DFT results

r2SCAN predicts that the (110) face of tetragonal Mg$_{2}$CrIr$_{5}$B$_{2}$ in P4/mbm, No. 127 (terminated by a half-occupied layer of Cr over MgIr$_{2}$) has an outer atoms move out from slab middle (Cr) of 0.07 Å.
r2SCAN gives the (001) face of monoclinic Rh$_{7}$Bi$_{4}$S$_{4}$ in C2/m, No. 12 (terminated by a half-occupied layer of Rh over Rh and 2 S) an outer atoms move out from slab middle (Rh) of -1.48 Å.
r²SCAN+rVV10 predicts that the (110) face of orthorhombic La$_{3}$InTe$_{6}$ in Cmc2$_{1}$, No. 36 (terminated by Te over La, Te, Te, La, Te, In and LaTe) has an outer atoms move out from slab middle (Te) of 0.08 Å.
r2SCAN predicts that the (11-20) surface of Yb2Sn in P63/mmc (ending in Yb2Sn over Yb2Sn) has an outer atoms move out from slab middle (Sn) of 0.00 Å.
r2SCAN predicts that the (110) face of monoclinic Sr$_{3}$Al$_{2}$P$_{4}$ in C2/c, No. 15 (terminated by Sr over P) has an outer atoms move out from slab middle (Sr) of -0.17 Å.
r2SCAN predicts that the (100) surface of SrIn4 in C2/m (ending in SrIn over In) has an outer atoms move out from slab middle (In) of -0.29 Å and an outer atoms move out from slab middle (Sr) of -0.28 Å.
r²SCAN+U predicts that the (100) face of triclinic CaCrP$_{2}$O$_{7}$ in P$\bar{1}$, No. 2 (terminated by O over O, O and Ca) has an outer atoms move out from slab middle (O) of -0.10 Å.
r2SCAN gives the (001) face of tetragonal FePt$_{2}$Cu in P4/mmm, No. 123 (terminated by a half-occupied layer of FeCu over 2 Pt) an outer atoms move out from slab middle (Fe) of -0.30 Å and an outer atoms move out from slab middle (Cu) of -0.24 Å.
r2SCAN gives the (001) face of orthorhombic La$_{3}$SbN$_{2}$ in Pmmn, No. 59 (terminated by Sb over 2 La) an outer atoms move out from slab middle (Sb) of -0.25 Å.
r2SCAN predicts that the (20-1) surface of Ag2B2SeS3 in C2 (ending in half a plane of Se over B) has an outer atoms move out from slab middle (Se) of -0.16 Å.
r2SCAN gives the (100) surface of Y2WO6 in P2/c (ending in half a plane of YO2 over O) an outer atoms move out from slab middle (Y) of -0.41 Å and an outer atoms move out from slab middle (O) of 0.05 Å.
r2SCAN predicts that the (01$\bar{1}$1) face of quartz (SiO$_{2}$) in P3$_{2}$21, No. 154 (terminated by O over Si) has an outer atoms move out from slab middle (O) of -0.29 Å.
r2SCAN gives the (110) face of monoclinic BaSn$_{2}$O$_{3}$ in C2/c, No. 15 (terminated by O over 2 Sn, O and Ba$_{2}$O$_{2}$) an outer atoms move out from slab middle (O) of -0.58 Å.
r2SCAN gives the (010) face of orthorhombic CaAu$_{4}$Si$_{2}$ in Cmmm, No. 65 (terminated by 2 Au over Si) an outer atoms move out from slab middle (Au) of -0.18 Å.
r2SCAN predicts that the (100) face of monoclinic CaAlSiN$_{3}$ in P2$_{1}$, No. 4 (terminated by AlN over Ca) has an outer atoms move out from slab middle (N) of 0.00 Å and an outer atoms move out from slab middle (Al) of -0.31 Å.
r²SCAN+U gives the (101) face of alpha-MnF$_{4}$ (terminated by 2 F (out of 3 F) over F, F (out of 3 F) and Mn) an outer atoms move out from slab middle (F) of 0.04 Å.
r²SCAN+U predicts that the (10-1) surface of Co2B2O5 in P-1 (ending in O over Co) has an outer atoms move out from slab middle (O) of -0.26 Å.
r²SCAN+U gives the (110) face of orthorhombic CaV$_{3}$O$_{7}$ in Pnma, No. 62 (terminated by O over V) an outer atoms move out from slab middle (O) of -0.05 Å.
r²SCAN+U gives the (211) surface of Er2Mn2O7 in Fd-3m (ending in half a plane of ErMn over 2 O) an outer atoms move out from slab middle (Er) of -0.36 Å and an outer atoms move out from slab middle (Mn) of -0.71 Å.
r2SCAN gives the (111) surface of V6MnGa in Pm-3 (ending in half a plane of Ga over 3 V) an outer atoms move out from slab middle (Ga) of -0.01 Å.
r2SCAN predicts that the (0001) face of ilmenite-type ZnSnO$_{3}$ in R$\bar{3}$, No. 148 (terminated by Zn over 3 O) has an outer atoms move out from slab middle (Zn) of -0.56 Å.
r2SCAN predicts that the (10-10) surface of Cr2AlC MAX phase in P63/mmc (ending in Al (out of Cr2Al) over 2 Cr (out of Cr2Al), 2 C, Cr2Al, Cr2Al and 2 C) has an outer atoms move out from slab middle (Al) of -0.07 Å.
r²SCAN+rVV10 predicts that C₂H₇N₄NaO₂(110) in Pnma (outermost layer H (out of H₄N₄), subsurface H (out of NaCHO₂), C (out of CHN₂), half a plane of H, HN₂ (out of CHN₂), NaCO₂ (out of NaCHO₂), H, H₃N₄ (out of H₄N₄) and H) has an outer atoms move out from slab middle (H) of -0.64 Å.
r2SCAN predicts that the (10$\bar{1}$1) face of rhombohedral Ba$_{3}$(BO$_{3}$)$_{2}$ in R$\bar{3}$c, No. 167 (terminated by O over BaBO) has an outer atoms move out from slab middle (O) of -1.72 Å.
r2SCAN gives the (01$\bar{1}$2) face of rhombohedral CoNi$_{4}$ in R$\bar{3}$m, No. 166 (terminated by Ni over Ni and Co) an outer atoms move out from slab middle (Ni) of -0.11 Å.
r2SCAN predicts that the (110) face of scheelite-type BaMoO$_{4}$ in I4$_{1}$/a, No. 88 (terminated by O over O) has an outer atoms move out from slab middle (O) of -0.13 Å.
r2SCAN gives the (101) surface of Ca2Cu6P5 in I4/mmm (ending in Cu over P, P, Cu and Ca) an outer atoms move out from slab middle (Cu) of -0.29 Å.
r2SCAN predicts that the (10-10) surface of Al6(BO3)5F3 in P63/m (ending in half a plane of F over 2 O) has an outer atoms move out from slab middle (F) of 0.00 Å.
r²SCAN+rVV10 gives the (100) face of monoclinic La$_{3}$Si$_{3}$Cl$_{2}$ in C2/m, No. 12 (terminated by Cl over Cl) an outer atoms move out from slab middle (Cl) of -0.28 Å.
r²SCAN+rVV10 predicts that the (001) face of monoclinic ScSbS$_{3}$ in P2$_{1}$/m, No. 11 (terminated by 2 S over Sb) has an outer atoms move out from slab middle (S) of 0.01 Å.
r2SCAN gives the (110) face of half-Heusler ScAuSn in F$\bar{4}$3m, No. 216 (terminated by ScAuSn over ScAuSn) an outer atoms move out from slab middle (Sc) of -0.10 Å, an outer atoms move out from slab middle (Au) of -0.10 Å and an outer atoms move out from slab middle (Sn) of 0.24 Å.
r2SCAN gives the (100) face of tetragonal ThRhSi$_{3}$ in I4mm, No. 107 (terminated by ThRhSi$_{3}$ over ThRhSi$_{3}$) an outer atoms move out from slab middle (Si) of 0.03 Å, an outer atoms move out from slab middle (Th) of -0.21 Å and an outer atoms move out from slab middle (Rh) of -0.14 Å.